Calculated properties

[r2SCAN+rVV10] Rb2AgNbSe4 (Fddd, orthorhombic): energy of formation = -1.08 eV/atom
[r2SCAN] Pr4Sb3Se (P2/c, monoclinic): energy of formation = -1.63 eV/atom
[r2SCAN+U] LaCr8Ti7F48 (R-3, rhombohedral): energy of formation = -3.40 eV/atom
[r2SCAN] ZnInAsSe (Pca21): energy of formation = -0.59 eV/atom